Calculated properties

GGA-PBEsol gives Ga7N3As4 (space group R3m) an electronic DOS in a window of about ±0.4 eV centered on the Fermi energy of 0.081 states/eV per atom. rev-vdW-DF2 predicts that CdSn3O4 (space group P4mm) (with the lattice vectors of MgSn3O4) has an electronic DOS in a window of about ±0.4 eV centered on the Fermi energy of 0.141 states/eV per atom. r²SCAN gives Ti2CrIr2CuGa2 (space group Fmm2) an electronic DOS in a window of about ±0.4 eV centered on the Fermi energy of 0.557 states/eV per atom, a spin polarization P close to the Fermi level of -50.58 %, a largest atomic spin magnetic moment of 2.393 Bohr magnetons and an energy difference ΔE with respect to the P-4m2 arrangement having 100% dissimilar-atom pairs of 92.68 meV/atom. LDA gives MoReS4 (space group P21/m) an electronic DOS in a window of about ±0.4 eV centered on the Fermi energy of 0.306 states/eV per atom. HSE gives Np2Te5 (space group P42/nmc) (uniaxial strain ε = +1.5% along [110]) an electronic DOS in a window of about ±0.4 eV centered on the Fermi energy of 0.536 states/eV per atom, a spin polarization P close to the Fermi level of 46.88 % and a largest atomic spin magnetic moment of 3.716 Bohr magnetons. BEEF-vdW gives IrBiO4 (space group C2/c) an electronic DOS in a window of about ±0.4 eV centered on the Fermi energy of 0.625 states/eV per atom. r²SCAN predicts that MnFe15 (space group Pm-3m) has an electronic DOS in a window of about ±0.4 eV centered on the Fermi energy of 0.794 states/eV per atom, a spin polarization P close to the Fermi level of -64.72 % and a largest atomic spin magnetic moment of 3.488 Bohr magnetons. r²SCAN predicts that W2Mo2CrN5 (space group P3m1) (P3m1 ordering, 14% unlike pairs) has an electronic DOS in a window of about ±0.4 eV centered on the Fermi energy of 0.653 states/eV per atom and an energy difference ΔE with respect to the P3m1 arrangement having 9% dissimilar-atom pairs of 4.886 meV/atom. LDA predicts that Pb4SO7 (space group R3) has an electronic DOS in a window of about ±0.4 eV centered on the Fermi energy of 0.462 states/eV per atom. LAK gives Ge5Si10C (space group P3m1) an electronic DOS in a window of about ±0.4 eV centered on the Fermi energy of 0.036 states/eV per atom. WC gives Sn4Cd4SeSTe6 (space group P-1) (with the lattice vectors of Sn4Ge4SeSTe6) an electronic DOS in a window of about ±0.4 eV centered on the Fermi energy of 0.185 states/eV per atom. AM05 gives Au6Sn5 (space group C2/c) ((001)-plane biaxial strain: +1.5%, cell clamped out of plane) an electronic DOS in a window of about ±0.4 eV centered on the Fermi energy of 0.391 states/eV per atom. GGA-PBEsol predicts that ZrW2AlC2 (space group P63/mmc) has an electronic DOS in a window of about ±0.4 eV centered on the Fermi energy of 0.441 states/eV per atom. OFR2 gives Ru4CoIr7 (space group C2) (-1.2% uniaxial strain along [010]) an electronic DOS in a window of about ±0.4 eV centered on the Fermi energy of 0.984 states/eV per atom. vdW-DF-cx predicts that Pb5Se5O (space group C2/m) has an electronic DOS in a window of about ±0.4 eV centered on the Fermi energy of 0.477 states/eV per atom. r2SCAN+rVV10 predicts that Co2Ga2S5 (space group P63/mmc) has an electronic DOS in a window of about ±0.4 eV centered on the Fermi energy of 0.242 states/eV per atom, a spin polarization P close to the Fermi level of 69.43 % and a largest atomic spin magnetic moment of 1.100 Bohr magnetons. LDA gives CoPdAs (space group Pnma) an electronic DOS in a window of about ±0.4 eV centered on the Fermi energy of 0.504 states/eV per atom, a shear modulus (VRH average) of 65.97 GPa, an E_VRH of 179.3 GPa, a ΔE (vs. P4/nmm phase) of 30.80 meV/atom, a VRH Poisson's ratio of 0.359 and a longitudinal acoustic velocity (polycrystalline average) of 5.381 km s⁻¹. LDA gives CoAuCuBi3 (space group P-3m1) (at a pressure of 1.5 GPa) an electronic DOS in a window of about ±0.4 eV centered on the Fermi energy of 0.700 states/eV per atom. N12 predicts that CoNiAu2Sn8 (space group Pmmm) has an electronic DOS in a window of about ±0.4 eV centered on the Fermi energy of 0.492 states/eV per atom. GGA-PBEsol predicts that Ti5Mo3C2N2 (space group C2) (applied [100]–[010] shear of +4.5%) has an electronic DOS in a window of about ±0.4 eV centered on the Fermi energy of 0.637 states/eV per atom, a strain energy per atom of 7.673 meV/atom and a shear stress σ_s of 4.499 GPa. SOGGA predicts that TaNb3W2Mo6 (space group Immm) (at a pressure of 6 GPa) has an electronic DOS in a window of about ±0.4 eV centered on the Fermi energy of 0.507 states/eV per atom. rSCAN predicts that Mg3MoN3 (space group Cmcm) ((001)-plane biaxial strain: -0.8%) has an electronic DOS in a window of about ±0.4 eV centered on the Fermi energy of 0.083 states/eV per atom. HSE predicts that Ti8Ir3Cu5 (space group P4mm) has an electronic DOS in a window of about ±0.4 eV centered on the Fermi energy of 0.551 states/eV per atom. r²SCAN gives Hf3ZrC2S2 (space group P3m1) an electronic DOS in a window of about ±0.4 eV centered on the Fermi energy of 0.201 states/eV per atom.